{"formula": "polar orthorhombic (Pca21) Hf0.5Zr0.5O2 with La on 6.25% of the cation sites and compensating vacancies on 1.56% of the O sites", "case": "clamped to the polar phase's (111) plane at -1% biaxial strain, in its own lowest orientation, one quasi-random Hf15Zr15La2O63 cell", "xc": "r2SCAN+rVV10", "effective CN of La": 6.6, "mean bond distance of La to its bonded neighbours [angstrom]": 2.386, "effective CN of Hf": 6.7, "mean bond distance of Hf to its bonded neighbours [angstrom]": 2.126, "effective CN of Zr": 6.6, "mean bond distance of Zr to its bonded neighbours [angstrom]": 2.135}
{"formula": "lanthanum-doped HfO2 in the polar Pca2_1 phase, La on 6.25% of cation sites with compensating V_O on 1.56% of O sites", "case": "(111)-oriented film at -2% biaxial strain, single Hf30La2O63 special quasirandom structure", "xc": "r2SCAN+rVV10", "effective CN of La": 6.5, "mean bond distance of La to its bonded neighbours [angstrom]": 2.375, "effective CN of Hf": 6.6, "mean bond distance of Hf to its bonded neighbours [angstrom]": 2.116, "effective CN of O": 3.3, "mean bond distance of O to its bonded neighbours [angstrom]": 2.120}
{"formula": "TiO2 (anatase, 8 f.u.) with 2 of the Ti sites occupied by La and 1 of the O sites vacant", "case": "space group P1, fully optimized lattice, most stable atomic arrangement found", "xc": "r2SCAN+rVV10", "remark": "not checked against measurements; the anatase cell is probably only metastable; the anatase cell is partly reconstructed", "effective coordination number (ECN) of lanthanum": 6.3, "maximum displacement of lanthanum atoms from their ideal sites [angstrom]": 0.98, "maximum displacement of oxygen atoms from their ideal sites [angstrom]": 1.53}
{"formula": "lanthanum-doped Hf0.75Zr0.25O2 in the polar Pca2_1 phase, La on 6.25% of cation sites with compensating V_O on 1.56% of O sites", "case": "fully relaxed, single Hf23Zr7La2O63 SQS", "xc": "r2SCAN+rVV10", "effective CN of La": 6.5, "mean bond distance of La to its bonded neighbours [angstrom]": 2.391, "effective CN of Hf": 6.7, "mean bond distance of Hf to its bonded neighbours [angstrom]": 2.131, "effective CN of Zr": 6.5, "mean bond distance of Zr to its bonded neighbours [angstrom]": 2.139}
{"formula": "La-doped monoclinic ZrO2 (P21/c) with La on 6.25% of cation sites and charge-compensating vacancies on 1.56% of O sites", "case": "on a (111) polar-phase template at +1% epitaxial strain, in its own energetically favored orientation, one Zr30La2O63 quasirandom configuration", "xc": "r2SCAN+rVV10", "effective CN of La": 6.1, "mean bond distance of La to its bonded neighbours [angstrom]": 2.372, "effective CN of Zr": 6.6, "mean bond distance of Zr to its bonded neighbours [angstrom]": 2.135, "effective CN of O": 3.3, "mean bond distance of O to its bonded neighbours [angstrom]": 2.137}
{"formula": "tetragonal ZrO2 in P42/nmc with La at 12.5% and Ti at 6.25% of the cation sites and O vacancies at 3.12% of the O sites for charge neutrality", "case": "fully relaxed, single Zr26La4Ti2O62 SQS", "xc": "r2SCAN+rVV10", "remark": "the tetragonal cell is distorted, and is tetragonal only on average", "effective CN of La": 7.7, "mean bond distance of La to its bonded neighbours [angstrom]": 2.441, "effective CN of Zr": 6.7, "mean bond distance of Zr to its bonded neighbours [angstrom]": 2.154, "effective CN of Ti": 4.2, "mean bond distance of Ti to its bonded neighbours [angstrom]": 1.879}
{"formula": "tetragonal (P42/nmc) HfO2 with La on 12.5% of the cation sites and Nb on 12.5% of the cation sites", "case": "stress-free, one quasi-random Hf24La4Nb4O64 cell", "xc": "r2SCAN+rVV10", "remark": "the tetragonal cell is distorted, and is tetragonal only on average", "effective CN of La": 7.9, "mean bond distance of La to its bonded neighbours [angstrom]": 2.426, "effective CN of Hf": 6.6, "mean bond distance of Hf to its bonded neighbours [angstrom]": 2.142, "effective CN of Nb": 4.4, "mean bond distance of Nb to its bonded neighbours [angstrom]": 1.923}
{"formula": "monoclinic (P21/c) Hf0.5Zr0.5O2 with La on 3.12% and Ga on 3.12% of cation sites and compensating vacancies on 1.56% of O sites", "case": "fully relaxed, single Hf15Zr15LaGaO63 SQS", "xc": "r2SCAN+rVV10", "effective CN of La": 5.9, "mean bond distance of La to its bonded neighbours [angstrom]": 2.366, "effective CN of Hf": 6.6, "mean bond distance of Hf to its bonded neighbours [angstrom]": 2.122, "effective CN of Zr": 6.6, "mean bond distance of Zr to its bonded neighbours [angstrom]": 2.138}
{"formula": "monoclinic (P21/c) ZrO2 with La on 6.25% of the cation sites and Ta on 6.25% of the cation sites", "case": "clamped to the polar phase's (001) plane at +2% biaxial strain, in its own lowest orientation, one quasi-random Zr28La2Ta2O64 cell", "xc": "r2SCAN+rVV10", "effective CN of La": 6.7, "mean bond distance of La to its bonded neighbours [angstrom]": 2.358, "effective CN of Zr": 6.6, "mean bond distance of Zr to its bonded neighbours [angstrom]": 2.141, "effective CN of Ta": 6.2, "mean bond distance of Ta to its bonded neighbours [angstrom]": 2.034}
{"formula": "polar orthorhombic (Pca21) Hf0.5Zr0.5O2 with La on 6.25% of the cation sites and Ta on 6.25% of the cation sites", "case": "(001)-oriented film at -2% biaxial strain, single Hf14Zr14La2Ta2O64 special quasirandom structure", "xc": "r2SCAN+rVV10", "effective CN of La": 6.8, "mean bond distance of La to its bonded neighbours [angstrom]": 2.351, "effective CN of Hf": 6.7, "mean bond distance of Hf to its bonded neighbours [angstrom]": 2.120, "effective CN of Zr": 6.7, "mean bond distance of Zr to its bonded neighbours [angstrom]": 2.132}
{"formula": "monoclinic (P21/c) HfO2 with La on 12.5% of the cation sites, Ge on 6.25% of the cation sites and compensating vacancies on 3.12% of the O sites", "case": "stress-free, one quasi-random Hf26La4Ge2O62 cell", "xc": "r2SCAN+rVV10", "remark": "the monoclinic phase is strongly distorted", "effective CN of La": 6.4, "mean bond distance of La to its bonded neighbours [angstrom]": 2.389, "effective CN of Hf": 6.4, "mean bond distance of Hf to its bonded neighbours [angstrom]": 2.119, "effective CN of Ge": 5.3, "mean bond distance of Ge to its bonded neighbours [angstrom]": 1.902}
{"formula": "monoclinic (P21/c) Hf0.5Zr0.5O2 with La on 6.25% and Ti on 3.12% of cation sites and compensating vacancies on 1.56% of O sites", "case": "fully relaxed, single Zr15Hf14La2TiO63 SQS", "xc": "r2SCAN+rVV10", "effective CN of La": 6.6, "mean bond distance of La to its bonded neighbours [angstrom]": 2.371, "effective CN of Hf": 6.6, "mean bond distance of Hf to its bonded neighbours [angstrom]": 2.127, "effective CN of Zr": 6.6, "mean bond distance of Zr to its bonded neighbours [angstrom]": 2.141}
{"formula": "monoclinic (P21/c) ZrO2 with La on 6.25% of the cation sites and Nb on 6.25% of the cation sites", "case": "clamped to the polar phase's (001) plane at 0% biaxial strain, in its own lowest orientation, one quasi-random Zr28La2Nb2O64 cell", "xc": "r2SCAN+rVV10", "effective CN of La": 6.7, "mean bond distance of La to its bonded neighbours [angstrom]": 2.355, "effective CN of Zr": 6.7, "mean bond distance of Zr to its bonded neighbours [angstrom]": 2.143, "effective CN of Nb": 6.3, "mean bond distance of Nb to its bonded neighbours [angstrom]": 2.043}
{"formula": "tetragonal polymorph of HfO2 (P42/nmc) with 6.25% of its cation sites taken by La and 3.12% by W", "case": "fully relaxed, single Hf29La2WO64 SQS", "xc": "r2SCAN+rVV10", "remark": "the tetragonal cell is distorted, and is tetragonal only on average", "effective CN of La": 7.8, "mean bond distance of La to its bonded neighbours [angstrom]": 2.414, "effective CN of Hf": 6.6, "mean bond distance of Hf to its bonded neighbours [angstrom]": 2.135, "effective CN of W": 4.5, "mean bond distance of W to its bonded neighbours [angstrom]": 1.843}
{"formula": "tetragonal ZrO2 in P42/nmc with La at 3.12% and Ga at 3.12% of the cation sites and O vacancies at 1.56% of the O sites for charge neutrality", "case": "fully relaxed, single Zr30LaGaO63 SQS", "xc": "r2SCAN+rVV10", "effective CN of La": 7.7, "mean bond distance of La to its bonded neighbours [angstrom]": 2.445, "effective CN of Zr": 6.6, "mean bond distance of Zr to its bonded neighbours [angstrom]": 2.152, "effective CN of Ga": 4.0, "mean bond distance of Ga to its bonded neighbours [angstrom]": 1.881}
{"formula": "La/Ta-codoped HfO2 in the antipolar Pbca phase, 12.5 cation% La and 12.5 cation% Ta", "case": "fully relaxed, single Hf24La4Ta4O64 SQS", "xc": "r2SCAN+rVV10", "effective CN of La": 6.8, "mean bond distance of La to its bonded neighbours [angstrom]": 2.366, "effective CN of Hf": 6.7, "mean bond distance of Hf to its bonded neighbours [angstrom]": 2.141, "effective CN of Ta": 6.5, "mean bond distance of Ta to its bonded neighbours [angstrom]": 2.045}
{"formula": "antipolar Pbca HfO2 co-doped with 6.25% La and 6.25% Al on the cation sublattice and charge-compensated by 3.12% vacancies on the O sublattice", "case": "fully relaxed, single Hf28La2Al2O62 SQS", "xc": "r2SCAN+rVV10", "effective CN of La": 6.8, "mean bond distance of La to its bonded neighbours [angstrom]": 2.411, "effective CN of Hf": 6.5, "mean bond distance of Hf to its bonded neighbours [angstrom]": 2.124, "effective CN of Al": 5.3, "mean bond distance of Al to its bonded neighbours [angstrom]": 1.932}
{"formula": "La/F co-substituted anatase TiO2 with 1 La on the Ti sublattice and 1 F on the O sublattice per 8 f.u.", "case": "lowest-energy configuration found, relaxed to zero stress, space group Cm", "xc": "r2SCAN+rVV10", "remark": "not checked against measurements; functionals give different space groups", "effective coordination number (ECN) of lanthanum": 5.7, "maximum displacement of lanthanum atoms from their ideal sites [angstrom]": 0.10, "maximum displacement of oxygen atoms from their ideal sites [angstrom]": 0.65, "maximum displacement of fluorine atoms from their ideal sites [angstrom]": 0.85}
{"formula": "tetragonal polymorph of Hf0.5Zr0.5O2 (P42/nmc) with 12.5% of its cation sites taken by La and 12.5% by Nb", "case": "fully relaxed, single Hf12Zr12La4Nb4O64 SQS", "xc": "r2SCAN+rVV10", "effective CN of La": 7.9, "mean bond distance of La to its bonded neighbours [angstrom]": 2.426, "effective CN of Hf": 6.7, "mean bond distance of Hf to its bonded neighbours [angstrom]": 2.148, "effective CN of Zr": 6.5, "mean bond distance of Zr to its bonded neighbours [angstrom]": 2.150}
{"formula": "tetragonal (P42/nmc) HfO2 with La on 12.5% of the cation sites and Mo on 6.25% of the cation sites", "case": "stress-free, one quasi-random Hf26La4Mo2O64 cell", "xc": "r2SCAN+rVV10", "remark": "the tetragonal cell is distorted, and is tetragonal only on average", "effective CN of La": 7.6, "mean bond distance of La to its bonded neighbours [angstrom]": 2.425, "effective CN of Hf": 6.4, "mean bond distance of Hf to its bonded neighbours [angstrom]": 2.129, "effective CN of Mo": 4.6, "mean bond distance of Mo to its bonded neighbours [angstrom]": 1.838}
{"formula": "antipolar orthorhombic (Pbca) HfO2 with La on 6.25% of the cation sites, Y on 6.25% of the cation sites and compensating vacancies on 3.12% of the O sites", "case": "stress-free, one quasi-random Hf28La2Y2O62 cell", "xc": "r2SCAN+rVV10", "effective CN of La": 6.5, "mean bond distance of La to its bonded neighbours [angstrom]": 2.405, "effective CN of Hf": 6.5, "mean bond distance of Hf to its bonded neighbours [angstrom]": 2.126, "effective CN of Y": 6.8, "mean bond distance of Y to its bonded neighbours [angstrom]": 2.274}
{"formula": "anatase-phase TiO2 in which 2 La and 1 W replace Ti atoms in a cell of 8 formula units", "case": "space group P1, fully optimized lattice, most stable atomic arrangement found", "xc": "r2SCAN+rVV10", "remark": "not checked against measurements; the anatase cell is probably only metastable; the anatase cell is partly reconstructed", "effective coordination number (ECN) of lanthanum": 6.5, "maximum displacement of lanthanum atoms from their ideal sites [angstrom]": 0.76, "average W–ligand bond length [angstrom]": 1.848, "shortest W bond length [angstrom]": 1.798, "effective coordination number (ECN) of tungsten": 4.9, "maximum displacement of tungsten atoms from their ideal sites [angstrom]": 0.89}
{"formula": "monoclinic (P21/c) ZrO2 with La on 6.25% and Ti on 3.12% of cation sites and compensating vacancies on 1.56% of O sites", "case": "fully relaxed, single Zr29La2TiO63 SQS", "xc": "r2SCAN+rVV10", "effective CN of La": 6.7, "mean bond distance of La to its bonded neighbours [angstrom]": 2.375, "effective CN of Zr": 6.6, "mean bond distance of Zr to its bonded neighbours [angstrom]": 2.142, "effective CN of Ti": 5.2, "mean bond distance of Ti to its bonded neighbours [angstrom]": 1.963}
{"formula": "La-doped, O-deficient tetragonal Hf0.5Zr0.5O2 (P42/nmc) with La on 12.5% of cation sites and compensating vacancies on 3.12% of O sites", "case": "on a (001) polar-phase template at -2% epitaxial strain, in its own energetically favored orientation, one Hf14Zr14La4O62 quasirandom configuration", "xc": "r2SCAN+rVV10", "remark": "the tetragonal cell is distorted, and is tetragonal only on average", "effective CN of La": 7.6, "mean bond distance of La to its bonded neighbours [angstrom]": 2.431, "effective CN of Hf": 6.6, "mean bond distance of Hf to its bonded neighbours [angstrom]": 2.126, "effective CN of Zr": 6.6, "mean bond distance of Zr to its bonded neighbours [angstrom]": 2.138}
{"formula": "antipolar orthorhombic (Pbca) ZrO2 with La on 12.5% of the cation sites and compensating vacancies on 3.12% of the O sites", "case": "stress-free, one quasi-random Zr28La4O62 cell", "xc": "r2SCAN+rVV10", "effective CN of La": 7.1, "mean bond distance of La to its bonded neighbours [angstrom]": 2.427, "effective CN of Zr": 6.6, "mean bond distance of Zr to its bonded neighbours [angstrom]": 2.147, "effective CN of O": 3.3, "mean bond distance of O to its bonded neighbours [angstrom]": 2.162}
{"formula": "t-ZrO2 (space group P42/nmc) with 6.25% La on cation sites, 1.56% compensating V_O and 3.12% uncompensated V_O, each per O site", "case": "fully relaxed, single Zr30La2O61 SQS", "xc": "r2SCAN+rVV10", "effective CN of La": 7.6, "mean bond distance of La to its bonded neighbours [angstrom]": 2.436, "effective CN of Zr": 6.4, "mean bond distance of Zr to its bonded neighbours [angstrom]": 2.150, "effective CN of O": 3.3, "mean bond distance of O to its bonded neighbours [angstrom]": 2.160}
{"formula": "La-doped monoclinic ZrO2 (P21/c) with La on 6.25% of cation sites and charge-compensating vacancies on 1.56% of O sites", "case": "fully relaxed, single Zr30La2O63 SQS", "xc": "r2SCAN+rVV10", "effective CN of La": 6.2, "mean bond distance of La to its bonded neighbours [angstrom]": 2.365, "effective CN of Zr": 6.6, "mean bond distance of Zr to its bonded neighbours [angstrom]": 2.143, "effective CN of O": 3.4, "mean bond distance of O to its bonded neighbours [angstrom]": 2.149}
{"formula": "La,F-codoped polar orthorhombic Hf0.5Zr0.5O2 (Pca2₁) with La on 6.25% of cation sites and F on 3.12% of anion sites", "case": "fully relaxed, single Hf15Zr15La2O62F2 SQS", "xc": "r2SCAN+rVV10", "effective CN of La": 6.9, "mean bond distance of La to its bonded neighbours [angstrom]": 2.371, "effective CN of Hf": 6.7, "mean bond distance of Hf to its bonded neighbours [angstrom]": 2.136, "effective CN of Zr": 6.6, "mean bond distance of Zr to its bonded neighbours [angstrom]": 2.145}